Simulation summary

Compound & Symmetry & System & Theory & Adsorption energy of whole H2 by a learned potential, which relaxed the structures [eV] \\
\hline
Ni18SiSb17 & P-62m & (10-10) surface & PET-MAD & -0.26 \\
Pd2PtCu4 (0001) & R-3m, no. 166 & - & PET-MAD & -0.09 \\
FeRuGe3 (112) & P-4c2, no. 116 & - & PET-MAD & -0.89 \\
Mg2CrV6O12 & Cc & (010) surface & PET-MAD & -1.02 \\